compound & symmetry & system & theory & remark & result \\
\hline
ilmenite-type MgTiO3 & - & element: O, temperature: 1200, vacancies: 2 & PET-MAD corrected by r²SCAN+U, by classical dynamics & from simulated cells that differ widely & log₁₀ of the oxygen self-diffusion coefficient (or its upper limit) from molecular dynamics with a DFT-corrected interatomic potential at 1200 K with 2% of O sites vacant -7.94 cm²/s; base-10 logarithm of the partial ionic conductivity of oxygen at 1200 K with 2% of O sites unoccupied (value or upper bound) -2.40 log₁₀ of S/cm; activation energy for O diffusion with 2% O vacancies from MD with a DFT-corrected potential 0.84 eV \\
Cs6Li6Sc47In37Te96 & P-3m1 & - & r²SCAN+rVV10 & - & energy above the convex hull of competing phases 53 meV per atom; cohesive energy (E_coh) 3.94 eV atom⁻¹; electronic density of states at the Fermi level N(EF) 0.07 per eV per atom \\
trigonal RePt2 & P-3m1 & - & DFT (r2SCAN) & - & ΔHf -0.06 eV atom⁻¹ \\
rhombohedral SnGe6 & R-3 & (10-11) surface plane & r²SCAN+rVV10 & - & surface energy per unit area 1.17 J/m2 \\
monoclinic In3AsSe3 & Pm & - & r²SCAN+rVV10 & - & donor level depth EC − ED (hydrogenic model) 10.5 meV; aB* of a hydrogen-like donor 54.9 Å; static relative permittivity εr screening a point charge 12.6 \\
Y7GeW8O32 & P1 & - & r²SCAN+U & the magnetic order is undecided & site magnetic moment (max.) 0.86 Bohr magnetons; volume magnetization μ0M 0.02 T; ferromagnetic stabilization energy relative to the lowest competing magnetic order 0.0 meV per magnetic atom \\
tetragonal HfTi2ZnGa6Al2 & P4/mmm & - & DFT (r2SCAN) & - & shear modulus G 57 GPa; tensile modulus 145 GPa \\
trigonal HgAs2 & P-3m1 & (0001) surface plane & DFT (r2SCAN) & on (0001), next to Hg & energy barrier for dissociating gaseous H2 on the surface (r²SCAN) 1.51 eV; adsorption energy ΔE_ads of H2 dissociated into neighboring fragments, calculated with r2SCAN 1.13 eV; r2SCAN TS energy for H2 dissociation relative to the gas-phase molecule and clean surface 1.51 eV \\